At the RPBE ΔSCF on r2SCAN+rVV10 geometries level, a surface Co atom (bonded to 7 Si, and to Si of the adsorbate; 0.5 Å below the adsorbate-free surface's top heavy atom; one of 2 alike) beside reacted trisilylamine (split into H7NSi3 (on Co and Si), H (on Co) and H (on Co and Si)) on clean CoSi2(111) surface with Si–Co–Si trilayer termination (coverage 0.91 per nm²) (remark: its lab check passed, but had no case like this; other products may be lower) shows a cobalt 2p3/2 core-electron binding energy shift (ΔCEBE) from the same level in the substrate of 0.30 eV.

According to RPBE ΔSCF on r2SCAN+rVV10 geometries, a surface Co atom (bonded to 9 Co, and to N of the adsorbate; 0.2 Å above the adsorbate-free surface's top heavy atom) beside reacted N2O (split into N2 (on Co) and O (on Co)) on Co(0001) (clean surface) (coverage 1.19 per nm²) (remark: other products may be lower; about the mean of a spin-split line) has a cobalt 2p3/2 core-electron binding energy shift (ΔCEBE) from the same level in the substrate of -0.05 eV.